[optB88-vdW//r2SCAN+rVV10] clean (0001) surface of ruthenium, reaction SiMe2(NMe2)2 → C6H17N2Si* + H* (by C-H scission; SiMe2(NMe2)2 = bis(dimethylamino)dimethylsilane), supercell area of 1.01 nm² (remark: not checked against measurements): reaction energy (from the separated reactants to the adsorbed products, with the surface annealed) = -2.15 eV
[rev-vdW-DF2] reaction CH3C* + O* → CH2C* + OH* on the Mo(321) surface (remark: not checked against measurements): reaction energy (each species adsorbed separately) = 0.21 eV